Computed values

Formula; Space group; System; Method; Remark; Result
silicon; -; interstitial gallium (Gaᵢ) diffusion, q = +1; HSE06 hybrid DFT; -; migration barrier (in all three dimensions) 1.38 eV
AlN; -; B migration by the interstitial mechanism, wurtzite, charge +3; HSE06 hybrid DFT; this method missed its lab check; migration barrier (within the (0 0 1) plane) 1.13 eV
ordered zinc-blende Si₀.₅Ge₀.₅; -; interstitial tin (Snᵢ) diffusion, q = +2; RPA+ on HSE06's orbitals; "In r2SCAN, at the highest saddle, a mostly empty level lies below the host's valence edge, so the defect may not quite hold this charge there; At the highest saddle the closed shell isn't the lowest electronic state; HSE06's gap at that k-point is only 0.46 eV in one structure, and the RPA is unsure at small gaps; The program warned of gap_may_close"; migration barrier (in all three dimensions) 1.63 eV
α-AgGaO2; R-3m; Ag migration by the vacancy mechanism, charge: 1, path: the easiest; HSE06 on a learned potential's paths; -; migration barrier 0.55 eV
hexagonal boron nitride; -; interstitial calcium (Caᵢ) diffusion, q = +2; r2SCAN meta-GGA; this method missed its lab check; migration barrier (within the (0 0 1) plane) 0.40 eV
germanium; -; interstitial zirconium (Zrᵢ) diffusion, q = +2, unpaired electrons: 2; HSE06 hybrid DFT; -; migration barrier (in all three dimensions) 1.67 eV
β-gallium oxide; -; interstitial titanium (Tiᵢ) diffusion, q = +4; RPA+ on r2SCAN's orbitals; this method missed its lab check; migration barrier (along [0 0 1]) 0.87 eV
bulk 2H-tungsten diselenide; -; interstitial sodium (Naᵢ) diffusion, q = +1; HSE06 hybrid DFT; "r2SCAN's barrier changed by -0.11 eV from the smaller supercell to the larger, so it may not be converged in the cell's size; this method missed its lab check"; migration barrier (within the (0 0 1) plane) 1.10 eV
hexagonal lanthanum oxide; P-3m1, No. 164; interstitial ruthenium (Ruᵢ) diffusion, q = +1, unpaired electrons: 1; HSE06 hybrid DFT; -; migration barrier (within the (0 0 1) plane) 1.94 eV
gallium phosphide; -; interstitial ruthenium (Ruᵢ) diffusion, q = 0, unpaired electrons: 2; HSE06 hybrid DFT; -; migration barrier (in all three dimensions) 0.91 eV
BaSnSi₃O₉; P-6c2, No. 188; interstitial barium (Baᵢ) diffusion, ion charge: 2, path: the easiest; r2SCAN on a learned potential's paths; -; migration barrier 2.81 eV
2H-tin disulfide; -; sulfur vacancy hopping, ion charge: -2, path: the easiest; r2SCAN+rVV10 on a learned potential's paths; -; migration barrier 1.28 eV
rhombohedral yttrium oxyfluoride; R-3m, No. 166; interstitial zirconium (Zrᵢ) diffusion, q = +4; HSE06 hybrid DFT; "In r2SCAN the search met a form with two or more host atoms on other elements' sites, 3.4 eV under the path's top; The lowest form's or the saddle's largest moves, in the smaller cell and then in HSE06, add up to over 0.8 Å, so HSE06's value is less sure"; migration barrier (within the (0 0 1) plane) 3.61 eV
rhombohedral lithium tantalate; -; interstitial nickel (Niᵢ) diffusion, q = 0; HSE06 hybrid DFT; this method missed its lab check; migration barrier (within the (0 0 1) plane) 0.76 eV
Dy2O3; Ia-3; O migration by the vacancy mechanism, charge: -2, path: the easiest; r2SCAN on a learned potential's paths; -; migration barrier 1.03 eV
monoclinic zirconia; P2₁/c, No. 14; tantalum–vacancy pair moving on the zirconium sublattice, q = -3; HSE06 hybrid DFT; -; "migration barrier (along [0 0 1]) 3.32 eV; top of the highest hop in which the guest moves 2.30 eV"